Computed values

1. wurtzite ZnO, N at an interstitial site, charge 0, Cs symmetry, local vibrational mode: the 3rd highest of 3, in a phonon gap: HSE06 at r²SCAN's lattice (remark: its lab check passed, but had no case like this) vibrational frequency in the harmonic approximation 337 cm^-1
2. amorphous SiO2 with 4.1 OH/nm², methoxo(methyl)bis(methylcyclopentadienyl)hafnium adsorbed on a full inhibitor layer of trimethoxy(propyl)silane (bound by Si(nPr)(OMe)3 + H* → SiC5H13O2* + CH4O; 2.8 per nm²), at a gas pressure of 10 Pa, in a 1.45 nm² simulation cell: transition-state theory on ωB97M-V//r²SCAN+rVV10 (remark: not checked against measurements; one patch of a glass that a learned potential made; the slab has a lower form; with estimated vibrations) log10 of the equilibrium site occupancy (fraction of sites) by the intact molecule at 250 °C, neglecting reactions -7.9
3. the product complex of the gas-phase ligand exchange Ta(CH3)3Cl2 + Al(CH3)3 → Ta(CH3)4Cl + Al(CH3)2Cl, singlet: ωB97M-V//ωB97X-D3(BJ) (remark: not checked against measurements) H_rel (298 K, separated reactants as zero) -68.3 kJ mol⁻¹
4. diamond cubic Si (Fd-3m), W at an interstitial site, charge +1, spin 1/2, about C3v symmetry, nucleus: Si with 4 Si at 2.35 to 2.36 Å, 4.53 Å from the atom with the most spin, mean of 3 alike: DFT-HSE06 (remark: sensitive to the k-mesh) Voronoi atomic spin population ρ 0.004 electrons, net s-electron spin within the atom's projector augmented-wave sphere 0.001 electrons, PAW-sphere p spin population of the atom 0.001 electrons
5. glassy InGaZnO4, Ga atom (with a share of the trapped electrons; neighbours O at 1.82, 1.95 and 1.95 Å; nearest metal Zn at 2.81 Å; 1.39 Å from the defect) at an O vacancy (charge 0; the missing O was bonded to 2 In, 1 Ga and 1 Zn; nearest metals Ga at 1.4 Å, In at 2.0 Å, Zn at 2.5 Å, In at 2.7 Å and Zn at 3.2 Å): r²SCAN ΔSCF (remark: not checked against measurements; a learned potential made the glass) Ga 2p XPS binding energy shift vs. the mean over Ga atoms in the defect-free film -0.61 eV
6. aqueous [Sn(C2H4NO2)(H2O)2]⁺, distorted seesaw, singlet, ligand bound by 1 amine N and 1 carboxyl O; ligand, in any protonation state: glycinate: B3LYP-D4/C-PCM with no outer waters harmonic wavenumber of the highest-frequency mode 3828 cm^-1
7. 4H-SiC(0001) surface with each topmost Si atom terminated by one H, band of the symmetric C-H stretch of CH3 bonded to Si (3 modes per cell) at the reacting site after the step Si-H* + SiMe3(NMe2) → Si-SiMe3* + HNMe2, 1.0 nm² supercell: DFT-PBEsol (remark: not checked against measurements; the product may have lower forms; rough, from few k-points) infrared intensity per cell, sum of the two in-plane polarizations 3.4 km/mol
8. AlN(10-10) surface with every topmost Al capped by one NH2 and every topmost N by one H, adsorbed product of the step N-AlMe(OiPr)* + NH3 → N-Al(NH2)(OiPr)* + CH4 (earlier: AlMe2(OiPr) monomer binds at N-H and loses Me as CH4), at a coverage of 1.08/nm²: r²SCAN on r²SCAN+rVV10 geometries (remark: the product may have lower forms) ΔE_vac (adsorbate-covered minus adsorbate-free surface) -0.17 eV
9. the gas-phase dissociative ionization e⁻ + ZrCl3(OCH2CF3) → ZrCl3 + OCH2CF3⁺ (rearranged) + 2 e⁻: r²SCAN-D4//ωB97X-D3(BJ) (remark: not checked against measurements) thermodynamic threshold energy at 0 K 12.78 eV
10. bixbyite In2O3 (Ia-3), vacancy–H complex (V_O–H_i), spin state with total moment 1 μB for defect charge +2 and 0 μB for defect charge +1, metastable form of the defect at charge +2: DFT-r2SCAN (remark: one charge is never the lowest (negative U); the pair isn't bound at some charges; one vibration describes it poorly; the carrier changes its orbital on the way; from an extrapolated curve; such barriers missed their lab check, and real ones can be far lower) Marcus barrier for electron capture in charge state +2 0.15 eV
11. fcc Cu(111)/Cu(111) interface with 7.5 × 10¹⁴ B atoms/cm² between the two sides, bottom layer named first, in-plane close-packed rows parallel, upper lead aligned with lower lead: DFT-PBEsol (remark: the same calculation in r2SCAN missed its lab check; an idealized interface; the parted faces rebuild) work of separation at the weakest cut 2.92 J m⁻²
12. gas-phase dissociative electron attachment e⁻ + GeH3(tBu) → GeH2(tBu)⁻ + H: B2GP-PLYP-D3(BJ)//ωB97X-D3(BJ) (remark: not checked against measurements) thermodynamic threshold energy at 0 K 2.02 eV
13. saddle point for the gas-phase Pt(CH2CHCH2)2 + Si2H6 → Pt(CH2CHCH2)(SiH3) + SiH3CH2CHCH2 silylation reaction, singlet pathway, elementary step 1 of 2: ωB97X-D3(BJ) length of the Pt–C bond that is cleaved in the reaction 2.14 Å, Pt-C Mayer bond order (bond broken by the reaction) 1.78, length of the Si-Si bond cleaved in the reaction 2.43 Å, MBO(Si–Si), bond broken by the reaction 0.83, r(Pt–Si) for the bond made in the reaction 2.69 Å, MBO of the Pt–Si bond that forms in the reaction 0.30
14. clean (110) facet of Mo, reaction [C5H4N]* + Mo(NtBu)2(NMe2)2 → NMe2* + [C5H4N]Mo(NtBu)2(NMe2)* (Mo(NtBu)2(NMe2)2 = bis(tert-butylimido)bis(dimethylamido)molybdenum) at a full inhibitor layer of pyridine (bound by pyridine → C5H4N* + ½ H2; 4.6 per nm²), 1.54 nm² surface unit cell: optB88-vdW//r²SCAN+rVV10 (remark: not checked against measurements; from a constrained structure, not a true saddle) ETS − E(separated reactants) 4.48 eV, surface reaction barrier starting from the adsorbed state 5.46 eV
15. amorphous Si36N22C28H54 (SiCN:H, [H] = 39 at.%), reaction Si-CH3 + H2O → Si-OH + CH4 of one molecule with one Si-CH3 bond, at a typical Si–C linkage of 1.86 Å, target Si bonded to 2 N and 2 C, leaving C to 3 H and 1 Si, with Si–C–X angles of 110°, 110° and 113°: r²SCAN+rVV10 (remark: barely checked against measurements; the glass is a bond-switching model; probably about 0.2 eV too low, to judge by coupled cluster on molecules) TS energy (relative to the isolated molecule and bare glass) 1.72 eV, activation energy relative to the molecule's lowest-energy state next to the bond 2.24 eV
16. bond-breaking step that turns adsorbed AlBrCl2 into adsorbed AlCl2 plus bromine adatom on Al/Sc-terminated Al3Sc(111): rev-vdW-DF2 (remark: this method puts whole depositions too far uphill) reaction energy for separately adsorbed reactants and products -0.20 eV
17. clean (0001) facet of Ru, tricarbonyl(trimethylenemethane)ruthenium adsorbed on a full inhibitor layer of pentanenitrile (bound by BuCN → C5H8N* + ½ H2; 2.5 per nm²), at a gas pressure of 10 Pa, in a 1.57 nm² simulation cell: transition-state theory on rev-vdW-DF2//r²SCAN+rVV10 (remark: not checked against measurements; with estimated vibrations) log10 of the equilibrium site occupancy (fraction of sites) by the intact molecule at 250 °C, neglecting reactions -8.6
18. Ba-substituted polar orthorhombic ZrO2 with Ba on 3.12% of cation sites and 1.56% of the O sites vacant to compensate it, (001) epitaxial film, biaxial strain of -2%, alloy modelled by one Zr31BaO63 SQS, spatially uniform switching where the spacer layers turn polar and the polar layers turn into spacers: DFT (LDA) (remark: the same calculation in r2SCAN+rVV10 missed its lab check; real films switch at far lower fields) intrinsic coercive field from the maximum slope of the switching path, forward 9.6 MV/cm, intrinsic Ec from the steepest slope of the path (backward) 6.7 MV/cm
19. hexagonal BN, vacancy–H complex (V_B–H_i), at the measured lattice, charge -2, C1 symmetry: DFT-r2SCAN (remark: the structure may be metastable in r2SCAN) length of the defect's H-N bond 1.058 Å, H···A distance (A = nearest acceptor faced by the defect H, here N) 1.661 Å, total magnetic moment (spin contribution) 0 Bohr magnetons
20. hydroxyl-terminated monoclinic HfO2(-111) with 2.3 terminal and 2.3 bridged OH per nm², band of the O-H stretch of OH bonded to Hf (3 modes per cell) at the reacting site before the step O-H* + HfI4 → O-HfI3* + HI, 1.3 nm² supercell: rev-vdW-DF2 (remark: such values missed their lab check in r2SCAN+rVV10) harmonic vibrational frequency (intensity-weighted average) 3684 cm^-1
21. SrTiO3(001) (tetragonal phase, SrO termination, no adsorbates), etch step *OH + *OH → *O + H2O(g) (H2O forming from OH and a neighbouring OH; once the site has reacted with 2 HCl), surface unit cell of 1.21 nm²: rev-vdW-DF2//r²SCAN+rVV10 (remark: not checked against measurements; a higher saddle may lie on the way; the initial surface may have a lower form; the product is barely a minimum; the saddle covers only a later part of the step; the saddle covers only part of the step) barrier for the reverse step, starting from the adsorbed products 0.01 eV
22. delta-AuSn (P63/mmc): r²SCAN+SOC (remark: not checked against measurements) product of bulk resistivity and electron mean free path for current along a, with constant mean free path 10.8 ×10⁻¹⁶ Ω m², product of bulk resistivity and electron mean free path for current along c, with constant mean free path 13.2 ×10⁻¹⁶ Ω m², direction-averaged ρ₀λ product (constant mean free path approximation) 11.5 ×10⁻¹⁶ Ω m²
23. Cu in place of one Ru atom 4.2 Å below the Al/Ru-terminated RuAl(110) surface: rev-vdW-DF2 vertical offset of Cu above the highest atoms of the clean substrate -4.21 Å, off-center displacement of Cu 0.01 Å, Cu–Al nearest-neighbour distance 2.63 Å, Cu–Ru nearest-neighbour distance 2.92 Å, Bader charge on Cu -0.71 e, maximum host-atom displacement 0.06 Å
24. Al2O3 (R-3c), corundum lattice, stretched along [10-1-1] with full lateral and shear relaxation: DFT-PBEsol true axial stress σt under 12.5% tensile strain 19.6 GPa
25. gas-phase dissociative ionization e⁻ + Mo(cod)(CO) → Mo(CO)⁺ + cod + 2 e⁻, cod: 1,5-cyclooctadiene: r²SCAN-D4//ωB97X-D3(BJ) (remark: not checked against measurements) thermodynamic threshold energy at 0 K 9.46 eV
26. Mg/Ta co-substituted Pca2₁ ZrO2 (Mg on 3.12% of cation sites, Ta on 6.25% of cation sites), 0 GPa, Zr29Ta2MgO64 quasirandom supercell, single configuration: r²SCAN+rVV10 mass density ρ 6.258 g/cm³, effective phonon frequency of the polar modes 305 cm^-1
27. GaN (P6_3mc), ordered alloy with Al substituting for 1 of 4 Ga atoms, wurtzite-type, uncharged Ga3AlN4 cell in space group P3m1 with full (0001) monolayers of Al, [0001] tensile loading with all other stresses relaxed to zero: HSE06 on r²SCAN geometries (remark: on a coarse k-mesh that may miss the band edges) band gap at the r2SCAN peak stress (highest occupied to lowest unoccupied level, zero if the solute adds carriers) 2.00 eV
28. ZrCuGa (P6_3/mmc): RPBE (remark: not checked against measurements; the lattice has imaginary phonons at 295 K in one or more functionals) Sharvin conductance per unit area through the (0001) plane 0.755 ×10¹⁵ S/m², Sharvin conductance per unit area through the (10-10) plane 0.603 ×10¹⁵ S/m², Sharvin conductance per unit area through the (11-20) plane 0.616 ×10¹⁵ S/m², Sharvin conductance per unit area through the (10-11) plane 0.696 ×10¹⁵ S/m², orientation-averaged ballistic conductance per unit area 0.698 ×10¹⁵ S/m²
29. clean (111) facet of Pt, reaction HfCp2Cl2 → Hf(C5H5)Cl2* + C5H5* (HfCp2Cl2 = dichlorobis(cyclopentadienyl)hafnium), 1.07 nm² surface unit cell: optB88-vdW//r²SCAN+rVV10 (remark: not checked against measurements; its electronic state is in doubt) energy change of reaction from isolated reactants to adsorbed products -3.09 eV
30. CCC* dissociation into C2* and C* on the Al-terminated γ-TiAl(110) surface: r²SCAN+rVV10//rev-vdW-DF2 (remark: not checked against measurements; the slab's lower magnetic state isn't used) reaction energy for separately adsorbed reactants and products 0.46 eV
31. reaction Ti(CH3CH(CH3)O)4* → Ti(CH3CH(CH3)O)3(CH3C(CH3)O)* + H* on Al-terminated Al3Ti(110) precovered with 5.9 CH3 per nm², 1.87 nm² surface supercell: harmonic transition-state theory on rev-vdW-DF2 (remark: this method missed its lab check on clean surfaces' barriers; the barrier may be too low, as DFT didn't follow the whole path; may be too fast, as any rise to the separated fragments isn't counted) log10 γ (reaction probability per gas-phase collision with the surface, no blocking by the layer, 300 °C) -19.4
32. 2H-WSe2 (P63/mmc), O on Se's site, 2H polytype, at the measured lattice, charge 0: DFT-r2SCAN average partial charge from Bader analysis of 3 tungsten atoms 2.1 Å away from the defect center 1.28 e, q_Bader(Se) for one atom 2.8 Å from the defect center -0.53 e, average partial charge from Bader analysis of 6 selenium atoms 3.3 Å away from the defect center -0.55 e, average partial charge from Bader analysis of 3 tungsten atoms 3.9 Å away from the defect center 1.10 e, average partial charge from Bader analysis of 5 selenium atoms 4.2 Å away from the defect center -0.55 e